1. Sm2OS2 (space group P2_1/c), at 600 K: DFT (r2SCAN) lattice contribution to the thermal conductivity parallel to a 1.7 W/m·K, κph ∥ b 2.1 W/m·K, κ_lat (c axis) 1.8 W/m·K
2. GaScSr2S5 (space group Cmc2_1): DFT (r2SCAN) maximum TSM electromechanical coupling k² 0.5 %, maximum e31,f of a clamped film 0.22 C/m2, highest piezoelectric harvester figure of merit 0.43 GPa
3. WMoO6 (space group Amm2): DFT (r2SCAN) single-crystal elastic constant C11 364 GPa, single-crystal elastic constant C12 102 GPa, single-crystal elastic constant C13 81.8 GPa, single-crystal elastic constant C22 170 GPa, single-crystal elastic constant C23 83.9 GPa, single-crystal elastic constant C33 167 GPa
4. SnMgTeO6 (space group P321): DFT (r2SCAN) F_vib including zero-point energy at 50 K 76 meV atom⁻¹, F_vib including zero-point energy at 100 K 75 meV atom⁻¹, F_vib including zero-point energy at 200 K 68 meV atom⁻¹, F_vib including zero-point energy at 298 K 55 meV atom⁻¹, F_vib including zero-point energy at 600 K -20 meV atom⁻¹, F_vib including zero-point energy at 1000 K -173 meV atom⁻¹
5. orthorhombic AlCsH4: DFT (r2SCAN) F_vib including zero-point energy at 50 K 125 meV atom⁻¹, F_vib including zero-point energy at 100 K 121 meV atom⁻¹, F_vib including zero-point energy at 200 K 107 meV atom⁻¹, F_vib including zero-point energy at 298 K 87 meV atom⁻¹, F_vib including zero-point energy at 600 K -2 meV atom⁻¹, F_vib including zero-point energy at 1000 K -165 meV atom⁻¹
6. CaNbO4 (space group P-1), electrons: r²SCAN + spin-orbit coupling 900 K Seebeck coefficient when doped to 1e+18 carriers per cubic centimeter -795 uV/K, 900 K Seebeck coefficient when doped to 1e+19 carriers per cubic centimeter -597 uV/K, 900 K Seebeck coefficient when doped to 1e+20 carriers per cubic centimeter -398 uV/K, 900 K Seebeck coefficient when doped to 1e+21 carriers per cubic centimeter -202 uV/K
7. Mg5B3O9F (space group Pnma): DFT (r2SCAN) single-axis rms displacement u_rms (Mg, 0 K) 0.049 angstrom, single-axis rms displacement u_rms (B, 0 K) 0.051 angstrom, single-axis rms displacement u_rms (O, 0 K) 0.052 angstrom, single-axis rms displacement u_rms (F, 0 K) 0.057 angstrom
8. BeZnSn2As4 (space group I-42m): DFT (r2SCAN) single-axis rms displacement u_rms (Be, 298 K) 0.102 angstrom, single-axis rms displacement u_rms (Zn, 298 K) 0.106 angstrom, single-axis rms displacement u_rms (Sn, 298 K) 0.090 angstrom, single-axis rms displacement u_rms (As, 298 K) 0.089 angstrom